1. melt-quenched amorphous Si0.8Sc0.2O1.157N0.496: r2SCAN (remark: a learned potential made the glass) calculated gap with tail states 3.135 eV
2. amorphous Si84Ta16 oxynitride with 40% N: HSE06 (remark: a learned potential made the glass) calculated gap with tail states 3.184 eV